compound, symmetry, method, result
(11-21)-oriented AuBaSi surface, No. 187, r²SCAN, vacuum work function 2.9 eV
N5ScZr4, No. 12, r²SCAN, crystallographic density Dx 6.69 g/cm^3; E_hull (compound itself excluded from the hull) 9 meV per atom; crystal binding energy relative to isolated atoms 7.08 eV per atom; density of states at the Fermi level 0.29 per eV per atom